First-principles data

crystal	symmetry	functional	calculated E_g [eV]
As2PN5	Cm	HSE06@PBE	3.27